Relaxed structures from a DFT study of interstitial C near the interface of Al2O3 on 4H-SiC(0001)

They can include metastable forms and reference structures, such as a clean host or a free molecule. Learned potentials proposed many of the starting structures, and made any amorphous part.

A periodic cell (Al100C151H8O162Si150, charge -1, net moment 1 μB), relaxed in HSE06:
571
Lattice="10.6706 11.0892 0 -11.5242 11.0892 0 0.2194 0.2714 24.2736" pbc="T T T"
Si 0.7 9.984 0.089
C 7.712 11.869 0.129
C -0.786 3.093 0.211
C -3.817 3.729 0.223
C 4.275 4.453 0.166
C -4.622 6.648 0.22
C -2.443 8.899 0.248
C -5.512 9.631 0.173
C -3.381 11.89 0.172
C -4.217 14.833 0.236
C 3.828 15.51 0.184
C -5.061 17.757 0.195
C -0.011 19.312 0.205
C 0.036 0.087 0.293
C -7.684 7.513 0.281
C 3.441 7.57 0.29
C 5.53 9.62 0.267
C -8.515 10.486 0.271
C -6.363 12.615 0.321
C 4.701 12.578 0.348
C -1.21 14.191 0.255
C -2.884 20.003 0.273
C 2.208 2.349 0.351
C 1.283 5.264 0.357
C -1.654 5.968 0.411
C 1.765 13.394 0.381
C 0.853 16.33 0.386
C -2.075 17.079 0.44
C 2.471 10.368 0.73
Si -2.508 2.512 0.783
Si -6.375 6.183 0.764
Si 4.733 6.205 0.757
Si 1.706 7.057 0.815
Si -4.218 8.396 0.797
Si 6.864 8.405 0.815
Si 6.025 11.339 0.838
Si -5.05 11.365 0.806
Si -2.929 13.607 0.82
Si -5.925 14.365 0.845
Si 0.448 1.847 0.859
Si -3.383 5.437 0.899
Si -1.182 7.705 0.925
Si -7.179 9.211 0.893
Si -10.233 9.904 0.888
Si -2.136 10.677 0.863
Si 8.976 10.68 0.865
Si 0.011 12.908 0.862
Si 5.148 14.339 0.86
Si -3.806 16.546 0.893
Si 1.259 18.113 0.873
Si 2.629 4.069 0.982
Si -0.395 4.744 1.044
Si 3.019 12.126 1.037
Si -8.043 12.171 0.979
Si 2.186 15.126 1.01
Si -1.627 18.8 0.992
Si 3.899 9.205 1.071
Si -0.832 15.839 1.074
C 1.291 10.267 1.681
C -2.497 2.524 2.723
C -6.363 6.226 2.705
C 4.74 6.232 2.71
C -4.187 8.44 2.714
C 6.913 8.431 2.74
C -5.055 11.385 2.732
C -2.922 13.612 2.749
C 0.49 1.807 2.764
C 2.617 4.033 2.835
C -3.358 5.478 2.784
C 1.764 7.004 2.754
C -1.173 7.725 2.8
C -7.205 9.206 2.772
C -10.181 9.929 2.78
C -2.041 10.662 2.755
C 9.018 10.67 2.765
C 6.04 11.39 2.758
C -8.052 12.152 2.826
C 0.065 12.875 2.782
C -5.924 14.361 2.754
C 5.178 14.367 2.766
C -3.795 16.566 2.79
C 1.319 18.062 2.781
C -0.373 4.752 2.877
C 3.935 9.186 2.915
C 3.066 12.179 2.895
C 2.187 15.112 2.86
C -0.809 15.836 2.903
C -1.641 18.8 2.851
C 1.017 9.938 3.048
Si -1.228 1.306 3.389
Si 0.913 3.514 3.447
Si -2.095 4.238 3.423
Si -5.073 5.004 3.387
Si 3.05 5.767 3.402
Si 0.081 6.492 3.445
Si -2.913 7.214 3.383
Si -5.909 7.95 3.354
Si 5.215 7.936 3.414
Si -8.908 8.695 3.41
Si -0.762 9.448 3.445
Si -3.768 10.164 3.371
Si 7.316 10.162 3.393
Si -6.751 10.912 3.41
Si -9.768 11.652 3.411
Si -1.646 12.392 3.405
Si -4.632 13.118 3.368
Si 6.468 13.122 3.375
Si -7.612 13.884 3.429
Si -2.532 15.328 3.44
Si -5.506 16.087 3.388
Si 2.616 16.851 3.414
Si -3.358 18.294 3.417
Si -1.224 20.534 3.421
Si 2.254 8.665 3.541
Si 4.352 10.923 3.474
Si 1.363 11.705 3.525
Si 3.497 13.894 3.466
Si 0.477 14.597 3.464
Si -0.366 17.573 3.47
C -1.223 1.305 5.293
C 0.917 3.511 5.326
C -2.082 4.249 5.311
C -5.067 5.006 5.287
C 3.05 5.746 5.306
C 0.074 6.479 5.33
C -2.918 7.218 5.282
C 5.199 7.94 5.316
C -5.913 7.952 5.265
C -8.903 8.691 5.305
C -0.784 9.441 5.328
C -3.774 10.167 5.273
C 7.314 10.164 5.296
C -6.767 10.909 5.297
C -9.762 11.648 5.302
C -1.644 12.394 5.308
C -4.638 13.122 5.277
C 6.461 13.127 5.286
C -7.619 13.87 5.313
C 3.486 13.887 5.347
C 0.487 14.605 5.346
C -2.516 15.34 5.327
C -5.499 16.088 5.291
C 2.621 16.838 5.311
C -0.365 17.568 5.346
C -3.356 18.301 5.313
C -1.221 20.532 5.31
C 2.217 8.669 5.401
C 4.333 10.916 5.354
C 1.348 11.684 5.394
Si 0.485 1.786 5.93
Si 2.626 4.015 5.931
Si -0.369 4.747 5.934
Si -3.357 5.495 5.912
Si -6.341 6.237 5.92
Si 4.758 6.227 5.939
Si -1.216 7.714 5.929
Si -4.207 8.445 5.903
Si 6.893 8.443 5.941
Si -7.192 9.182 5.917
Si -10.183 9.922 5.929
Si -2.075 10.668 5.925
Si 9.018 10.669 5.923
Si -5.058 11.396 5.906
Si 6.043 11.402 5.934
Si -8.05 12.14 5.918
Si -2.941 13.615 5.93
Si 8.16 13.617 5.925
Si -5.907 14.362 5.917
Si 5.198 14.373 5.93
Si 2.197 15.113 5.949
Si -3.793 16.579 5.931
Si 1.342 18.06 5.948
Si -1.651 18.804 5.936
Si 1.775 6.954 5.978
Si 3.926 9.179 5.971
Si 0.927 9.929 5.963
Si 3.06 12.16 5.972
Si 0.054 12.891 5.974
Si -0.803 15.839 5.951
C 0.489 1.782 7.814
C 2.623 4.009 7.819
C -0.37 4.742 7.818
C -3.351 5.496 7.796
C 4.754 6.229 7.827
C -1.221 7.712 7.805
C -4.215 8.444 7.793
C 6.883 8.448 7.827
C -7.199 9.181 7.811
C 0.92 9.916 7.84
C -2.081 10.668 7.808
C 9.017 10.668 7.809
C -5.069 11.392 7.791
C 6.033 11.398 7.818
C -8.051 12.139 7.8
C 3.053 12.15 7.845
C 0.055 12.883 7.849
C -2.947 13.617 7.82
C 8.155 13.617 7.814
C -5.906 14.366 7.805
C 5.197 14.371 7.816
C 2.193 15.105 7.834
C -0.803 15.836 7.835
C -3.785 16.586 7.814
C 4.329 17.322 7.81
C 1.339 18.049 7.833
C -1.652 18.806 7.813
C 0.49 21.001 7.814
C 1.768 6.948 7.854
C 3.909 9.185 7.856
Si -0.804 3.009 8.428
Si -1.648 5.993 8.437
Si -4.63 6.719 8.442
Si -2.512 8.939 8.431
Si 8.588 8.942 8.45
Si -5.491 9.67 8.447
Si -8.478 10.42 8.444
Si -0.368 11.144 8.447
Si -3.377 11.886 8.437
Si 7.726 11.889 8.444
Si -6.339 12.635 8.414
Si 4.765 12.643 8.441
Si -9.324 13.37 8.437
Si -7.19 15.59 8.441
Si 3.908 15.597 8.442
Si -0.792 22.229 8.436
Si 1.335 5.225 8.465
Si 3.475 7.457 8.473
Si 0.483 8.186 8.459
Si 5.613 9.678 8.484
Si 2.623 10.425 8.473
Si 1.771 13.38 8.464
Si -1.24 14.105 8.451
Si -4.207 14.876 8.459
Si 6.897 14.878 8.454
Si 0.905 16.325 8.469
Si -2.081 17.088 8.453
Si -5.059 17.808 8.465
Si 3.046 18.548 8.451
Si 0.053 19.276 8.456
C -0.82 2.991 10.304
C -1.636 6.005 10.307
C -4.627 6.711 10.323
C 0.487 8.172 10.348
C -2.52 8.943 10.306
C 8.577 8.947 10.325
C -8.482 10.431 10.345
C -0.366 11.127 10.326
C -3.402 11.877 10.33
C 7.7 11.88 10.337
C -6.343 12.647 10.284
C 4.757 12.654 10.309
C -9.321 13.374 10.344
C -1.255 14.086 10.328
C -7.192 15.583 10.333
C 3.906 15.589 10.336
C -2.068 17.103 10.325
C -5.058 17.805 10.346
C 3.033 18.542 10.347
C -0.79 22.213 10.321
C 1.329 5.207 10.367
C 3.462 7.454 10.367
C -5.504 9.662 10.351
C 5.595 9.675 10.389
C 2.615 10.435 10.371
C 1.774 13.382 10.368
C -4.199 14.897 10.374
C 6.902 14.894 10.371
C 0.899 16.304 10.375
C 0.057 19.261 10.351
Si 0.481 1.77 10.894
Si 2.629 4.005 10.936
Si -0.411 4.726 10.936
Si -1.237 7.727 10.946
Si -7.212 9.176 10.945
Si -2.097 10.66 10.901
Si 9.004 10.662 10.91
Si -8.03 12.159 10.941
Si 0.049 12.861 10.908
Si -2.97 13.597 10.899
Si 8.139 13.598 10.89
Si -5.899 14.359 10.915
Si 5.199 14.368 10.924
Si 2.203 15.105 10.949
Si 4.343 17.321 10.936
Si -3.31 5.551 11.019
Si 4.767 6.224 10.95
Si 1.753 6.926 10.962
Si -4.219 8.428 10.98
Si 6.879 8.432 11.008
Si 3.885 9.18 10.971
Si 0.911 9.892 10.957
Si -5.116 11.391 10.966
Si 5.988 11.406 10.991
Si 3.065 12.166 10.963
Si -0.843 15.824 10.954
Si -3.74 16.645 11.042
Si 1.329 18.021 10.967
Si -1.667 18.823 10.975
Si 0.489 20.978 10.955
H 0.506 1.735 12.369
H 4.739 6.186 12.44
H 0.079 12.81 12.381
H 4.32 17.297 12.427
O -0.545 4.639 12.515
O -2.023 10.725 12.535
O 9.062 10.73 12.544
O -0.976 15.752 12.534
O 2.78 4.01 12.613
O -3.115 5.717 12.646
O 1.824 6.874 12.619
O -1.352 7.89 12.595
O -4.19 8.286 12.576
O 6.904 8.3 12.604
O -7.325 9.27 12.592
O 3.772 9.282 12.62
O 0.895 9.698 12.6
O -5.342 11.451 12.596
O 5.766 11.501 12.63
O -7.892 12.248 12.615
O 3.202 12.254 12.638
O -3.096 13.517 12.557
O 8.02 13.518 12.551
O -5.913 14.276 12.585
O 5.179 14.284 12.596
O 2.361 15.119 12.627
O 1.411 17.973 12.629
O -1.789 18.997 12.628
O 0.481 20.782 12.595
O -3.546 16.817 12.668
Al -2.998 7.406 13.528
Al -6.845 10.835 13.466
Al 4.246 10.86 13.498
Al -7.502 13.979 13.53
Al -1.749 4.053 13.649
Al 3.596 14.003 13.555
Al -3.444 18.516 13.581
Al 2.017 8.468 13.663
Al -0.948 9.41 13.676
Al -4.624 13.42 13.738
Al 6.457 13.386 13.711
Al -2.181 15.165 13.674
Al 1.58 19.586 13.669
Al -1.404 20.512 13.714
Al -1.97 12.113 13.752
Al 9.121 12.113 13.761
Al 2.546 5.385 13.927
Al 2.128 16.518 13.929
O -0.782 2.59 14.148
O -1.2 13.683 14.121
O -0.646 11.084 14.424
O 10.451 11.099 14.419
O -3.387 3.731 14.541
O -2.412 8.86 14.588
O -8.383 10.12 14.581
O 2.709 10.116 14.607
O -3.574 12.086 14.594
O 7.517 12.104 14.609
O -6.406 13 14.604
O 4.665 13.008 14.638
O -3.803 14.845 14.571
O -2.86 19.98 14.647
O 3.917 4.351 14.714
O 2.876 7.046 14.701
O 0.476 8.732 14.735
O 3.491 15.472 14.733
O 2.459 18.18 14.717
Al 1.079 11.01 14.845
O 0.035 19.876 14.772
O 1.249 4.495 14.93
Al -10.029 10.994 14.868
O -9.513 12.708 14.88
O 1.558 12.73 14.882
O 0.828 15.654 14.932
O -1.361 5.2 15.029
Al 0.273 13.9 15.044
Al 0.699 2.741 15.064
O -5.949 10.428 15.107
O 5.132 10.479 15.148
O -1.783 16.276 15.065
O -3.505 6.78 15.214
O -3.938 17.904 15.251
Al -3.186 5.085 15.662
Al -3.633 16.219 15.728
Al -4.418 11.135 15.769
Al 6.66 11.198 15.802
Al 0.125 5.446 15.934
Al -0.304 16.597 15.948
Al -7.281 9.602 16.046
Al 3.82 9.588 16.071
Al -2.97 8.319 16.18
Al -6.808 12.437 16.214
Al 4.266 12.446 16.264
Al -3.442 19.476 16.271
Al -7.099 15.443 16.399
Al 3.969 15.455 16.428
Al 2.865 7.125 16.46
Al 0.402 8.561 16.543
Al 2.41 18.263 16.473
O -0.146 2.309 16.644
O 0.988 6.833 16.565
O -10.522 10.646 16.623
O 0.567 10.594 16.593
O -0.548 13.547 16.621
O 0.539 17.992 16.603
Al -0.084 19.717 16.612
O 4.529 7.989 16.745
O -5.326 15.423 16.7
O 5.753 15.434 16.749
O -8.801 8.874 16.82
O -6.572 8.023 16.854
O 2.304 8.841 16.866
O -3.733 9.931 16.858
O 7.351 10.055 16.921
O -5.156 12.415 16.85
O 5.927 12.479 16.9
O -1.382 8.343 17.047
O -7.636 11.101 16.995
O 3.442 11.08 17.047
O -7.474 13.825 17.136
O 3.548 13.838 17.143
O 3.234 5.479 17.226
O 2.802 16.637 17.244
O -1.85 19.573 17.167
O -2.304 4.904 17.263
O -2.722 16.238 17.314
Al -0.258 12.004 17.409
Al 0.25 0.891 17.6
O 0.296 4.643 17.573
Al -4.73 13.989 17.626
O -0.145 15.858 17.604
Al -1.08 3.475 17.731
O -3.816 7.383 17.716
Al 6.407 14.027 17.701
Al -1.578 14.743 17.686
O 7.185 7.522 17.77
Al -9.162 10.405 17.848
Al 1.884 10.425 17.858
O -3.049 13.733 17.9
O 8.081 13.635 18.102
Al -5.465 7.788 18.228
Al 1.851 5.066 18.344
Al -2.605 6.251 18.319
Al 5.403 7.765 18.311
O -1.633 11.368 18.255
O 1.329 12.151 18.311
O -9.659 12.124 18.399
Al 1.389 16.339 18.363
Al -2.976 17.623 18.398
O 0.559 8.863 18.574
O 9.684 11.192 18.602
Al -8.223 13.144 18.593
Al 2.716 13.211 18.577
O 0.148 20.186 18.645
Al -3.784 10.305 18.658
Al 7.035 10.307 18.7
Al -1.172 8.653 18.818
O -5.402 9.459 18.941
O 5.458 9.558 18.89
Al -1.661 20.206 19.003
O 1.834 14.704 19.121
O 2.351 3.489 19.173
O -1.099 13.934 19.235
O -0.486 2.584 19.258
O -1.336 6.951 19.304
O -8.295 9.913 19.276
Al -2.41 12.616 19.262
O -5.294 14.448 19.334
O 5.643 14.509 19.343
O 5.535 6.215 19.437
O 2.526 9.966 19.44
Al 8.689 12.5 19.433
O -1.774 18.393 19.443
O -5.783 6.466 19.545
O 3.719 7.788 19.505
O -4.161 11.89 19.477
O -6.895 12.237 19.491
O 4.031 12.234 19.526
O 1.629 6.288 19.606
Al 1.952 8.176 19.584
O -2.652 9.301 19.596
O 8.145 9.371 19.648
O 6.872 11.908 19.576
O -3.097 5.361 19.747
Al -6.704 10.436 19.659
Al 4.163 10.414 19.721
O 1.247 17.579 19.663
O -3.286 16.536 19.793
Al 1.357 19.539 19.847
Al -4.765 5.061 19.98
Al 0.393 14.16 20.027
Al -4.915 16.051 19.967
Al 0.998 2.817 20.137
Al -5.47 13.039 20.434
Al 5.424 13.094 20.428
Al 4.42 6.771 20.727
O -7.756 8.115 20.677
Al -1.794 6.123 20.87
O -1.86 12.04 20.888
O 0.913 12.751 20.899
Al -2.098 17.409 20.946
O -1.368 20.764 21.012
Al -6.685 6.907 21.125
O -10.026 12.445 21.073
O 0.69 4.148 21.218
O -0.599 9.569 21.159
O 9.099 12.173 21.234
O 0.19 15.425 21.187
Al 1.481 5.841 21.383
O 1.727 8.212 21.418
Al -2.449 9.193 21.423
Al 8.409 9.185 21.444
O -6.548 10.316 21.435
Al -0.219 11.37 21.409
Al 1.066 16.989 21.438
O 3.41 5.51 21.548
O 4.247 10.198 21.511
Al 10.686 11.34 21.511
O 0.943 20.283 21.51
O -2.832 7.368 21.612
O -7.064 13.644 21.604
O 3.905 13.666 21.558
O 2.973 16.564 21.618
O -0.237 6.618 21.656
O -0.506 18.013 21.745
O -3.328 18.478 21.703
O -4.709 5.135 21.807
O 5.563 7.732 21.751
O -4.147 13.378 21.767
O 6.668 13.378 21.81
O -5.049 16.128 21.792
O -5.37 7.897 21.883
O -3.718 10.357 21.948
Al 2.376 12.618 21.904
O -1.93 4.594 21.99
O 7.054 10.26 22.016
Al -8.056 9.346 22.062
Al -8.51 12.549 22.121
O -2.271 15.822 22.082
Al 2.722 9.474 22.2
O 1.721 10.94 22.205
Al 0.018 8.26 22.336
Al 7.695 11.938 22.388
Al -2.919 11.997 22.39
Al -3.516 3.9 22.532
Al -5.259 9.644 22.468
Al -3.818 14.991 22.549
Al -4.733 17.815 22.515
Al -0.466 19.708 22.505
Al -4.203 6.797 22.558
Al 5.478 9.408 22.593
Al 3.466 15.141 22.63
Al -7.551 15.181 22.579
Al -0.285 4.269 22.721
Al -0.682 15.35 22.77
O -8.31 10.982 23.047
O -0.891 11.899 22.96
O -7.612 8.027 23.143
O -1.782 9.053 23.143
O -2.239 20.242 23.145
O 2.631 2.836 23.173
O 1.221 5.322 23.217
O 3.709 8.42 23.223
O -11.15 11.354 23.157
O 2.17 13.837 23.198
O 0.807 16.374 23.244
H 4.876 12.836 23.527
H -6.153 12.878 23.5
H -1.4 6.27 23.595
H -1.796 17.403 23.627
C 0.632 8.412 24.237
C -0.363 11.575 24.237
